DFT results

hexagonal Ni7Ge4 in P-6m2 was studied in r2SCAN, where its shear modulus G equals 54.8 GPa, its E equals 149 GPa, its Poisson's ratio equals 0.36, its mass per unit volume equals 8.74 g/cm^3, its B equals 179 GPa and its AU equals 0.75.